Computed values

| formula | case | functional | remark | result |
|---|---|---|---|---|
| otherwise clean AlN(10-10) surface | reaction Ga(CH3)2* → GaCH3* + CH3* (decomposition of an adsorbed fragment; the group's CH3 moves to a surface Al atom that is three or more bonds from its site, and its Ga atom bonds to a surface N atom that is two bonds from its site) at two bonded surface atoms (Al-H and N-Ga(CH3)2), A = 1.23 nm² per surface cell | HSE06-D3(BJ)//r2SCAN+rVV10 | r2SCAN+rVV10 missed its lab check on barriers | E_a 0.28 eV; E_a,rev 0.30 eV |
| tetragonal germanium(IV) oxide | platinum incorporated on the germanium sublattice, charge +1, spin 1/2, about D2h symmetry, nucleus: Pt with 6 O at 1.91 to 1.95 Å, part of the defect and with the most spin | PBEsol on HSE06 geometries | transition-metal guests' couplings missed their lab check; much of the isotropic part may be the PAW potential's error; the orbital term is left out, and may be large | ¹⁹⁵Pt isotropic hyperfine constant -461 MHz |
| α-cristobalite SiO2(101) with 4.9 single silanols per nm² | etch step (*O)SiF(CH3)2 + H2O(g) → *OH + SiF(CH3)2(OH)(g) (H2O breaking the last Si-O back bond), 1.63 nm² cell | HSE06-D3(BJ)//r2SCAN+rVV10 with a CCSD(T) cluster correction | r2SCAN+rVV10 missed its lab check on barriers | activation energy from the adsorbed state 1.72 eV; energy of the transition state with respect to the infinitely separated reactants 1.08 eV; ΔE‡_rev (adsorbed products → TS) 1.34 eV |
| reaction Ni(iPr-amd)* + H* → Ni* + HiPr-amd* on Ni/Si-terminated NiSi(010) (axes b < a < c) | HiPr-amd: N,N'-diisopropylacetamidine, iPr-amd: N,N'-diisopropylacetamidinate | harmonic transition-state theory on RPBE//rev-vdW-DF2 | may include a sideways shift of the top layer, which this method favours | base-10 logarithm of the per-site forward rate constant in s⁻¹ at 200 °C and unit coverages -0.1; base-10 logarithm of the per-site forward rate constant in s⁻¹ at 300 °C and unit coverages 2.2; base-10 logarithm of the per-site forward rate constant in s⁻¹ at 400 °C and unit coverages 3.9 |
| amorphous In-Ga-Zn-O (In:Ga:Zn = 2:1:2) | O atom (bonded to 2 In, 1 Ga and 1 Zn; 3.99 Å from the defect) at interstitial H (charge +1; as a hydroxyl; nearest metals Zn at 2.5 Å, In at 2.6 Å, In at 2.7 Å, Zn at 2.9 Å and In at 3.1 Å) | r2SCAN meta-GGA | not checked against measurements; a learned potential made the glass; without the cell's charged background, about 0.2 eV higher per unit of positive charge; with the core hole its sign may differ | O 1s XPS binding energy shift (initial-state approximation) referenced to the mean of all O sites in the defect-free film 0.28 eV; initial-state ΔBE(O 1s) vs. the same atom without the defect 0.04 eV |
| clean (0001) surface of cobalt | surface Co atom (bonded to 9 Co, and to Ta of the adsorbate; 0.2 Å below the adsorbate-free surface's top heavy atom) beside the adsorbed product of the step TaCl5 → TaCl4* + Cl*, adsorbate coverage of 1.19 per nm² | RPBE ΔSCF on r2SCAN+rVV10 geometries | its lab check passed, but had no case like this; the product may have lower forms; about the mean of a spin-split line | Co 2p3/2 binding energy shift relative to the substrate peak 0.32 eV |
| Mn_1 on Zn(0001) | - | transition-state theory on PBEsol with r2SCAN+rVV10's prefactor | the same calculation in r2SCAN+rVV10 missed its lab check on barriers; functionals disagree on its spin; only a scale, as the barrier is under 3 kT | k_hop per path along the easiest direction (T = 25 °C) 1.1e+11 s⁻¹; k_hop per path along the easiest direction (T = 100 °C) 1.9e+11 s⁻¹; k_hop per path along the easiest direction (T = 250 °C) 3.5e+11 s⁻¹; k_hop per path along the easiest direction (T = 400 °C) 4.9e+11 s⁻¹ |
| Li/Ta co-doped rocksalt AlN with 8.33% Li and 8.33% Ta on the cation sites | no applied stress, one SQS realization with cell contents Al40Li4Ta4N48 | HSE06 on r2SCAN+rVV10 geometries | not checked against measurements | VBO vs. wurtzite phase, anion-site alignment -0.31 eV; CBM relative to wurtzite CBM (aligned at the anions) 0.18 eV |
| bare Mo(110) | band of the C-H stretch of CH3 bonded to Ga and Mo (the higher in wavenumber of 2 such; one mode per cell) at the reacting site after the step GaMe3 → GaMe2* + Me*, 1.1 nm² cell | DFT (PBEsol) | not checked against measurements; the product may have lower forms | I_IR per cell (E ⊥ surface) 1.2 km/mol |
| 4H-carborundum | pair made of chlorine incorporated on the carbon sublattice and phosphorus incorporated on the silicon sublattice, 4H polytype, charge +1, spin 1/2, on the hexagonal site of C and the hexagonal site of Si, about Cs symmetry, nucleus: P with 3 C at 1.81 Å and 3 Si at 2.47 Å, part of the defect, 4.25 Å from the atom with the most spin | r2SCAN on HSE06 geometries | - | net spin within the atom's Voronoi cell 0.000 electrons |
| first-formed intermediate in the aqueous reaction of HF2⁻ with the TiO2 model cluster Ti(OH)3-OTi(OH)3 that breaks the titanium–oxygen bond | 2 further explicit waters, etchant at 1 mol/L, a path on which the metal first binds the new group; at this point: with the bond whole and a new group other than water on the metal | B3LYP-D4/C-PCM | - | distance between the central Ti and the leaving O 1.825 angstrom; Ti-F bond length (entering group) 1.850 angstrom; ∠(new ligand–central atom–leaving group) 96 ° |
| (0001) surface of fluorinated α-Al2O3, 15.3 F atoms/nm² | ligand transfer F* + TiCl4 → Cl* + TiFCl3, which hands Cl to a top Al atom (originally bonded to 3 O and 3 F; already with 2 Cl in place of as many F), surface area of 1.37 nm² per cell | r2SCAN+rVV10 | this method missed its lab check on barriers; a higher saddle may lie on the way; a lower path may exist; a surface atom is also pulled from its site; the saddle may be that of another motion | activation energy from the adsorbed state 2.03 eV; E_TS − E_separated reactants 1.67 eV; backward barrier from an intermediate 0.76 eV |
| polar orthorhombic (Pca21) ZrO2 with Ga on 6.25% of the cation sites and compensating vacancies on 1.56% of the O sites | (001) film at -3% biaxial strain, one quasi-random Zr30Ga2O63 cell, uniform polarization reversal through the tetragonal structure | r2SCAN+rVV10 | - | average relative displacement of anions and cations on polarization reversal 0.534 angstrom; effective charge of an anion over its travel -2.09 e |
| the reaction Si2H6* → 2 SiH3* on Si-terminated HfSi(210) (axes b < c < a) | - | rev-vdW-DF2 | not checked against measurements; an adsorbate has partly split | reaction energy for separately adsorbed reactants and products -0.07 eV |
| cubic diamond (carbon) | scandium substitutional, charge 0, spin 1/2, about Cs symmetry, nucleus: C with 4 C at 1.52 to 1.55 Å, 2.25 Å from the atom with the most spin, mean of 2 alike | r2SCAN on HSE06 geometries | in a test radical the isotropic part was over 25% off the all-electron value | isotropic ¹³C hyperfine coupling constant 22.6 MHz; dipolar ¹³C hyperfine coupling constant T (A∥ = a_iso + 2T) 2.89 MHz |
| Ni on Si's site near the interface of pseudomorphic Si0.75Ge0.25 on Si(001) | 1.9 Å into the Si from interface 1, at a site bonded to 4 Si | HSE06 hybrid DFT | one site in one model | ε_vert(0→-1) − E_VBM(Si0.75Ge0.25) 0.53 eV; reorganisation energy released in charge state -1 after vertical charge transition from 0 0.14 eV; ε_vert(-1→0) − E_VBM(Si0.75Ge0.25) 0.21 eV; reorganisation energy released in charge state 0 after vertical charge transition from -1 0.17 eV; configuration coordinate displacement ΔQ for the 0/-1 transition 3.6 amu^½ Å |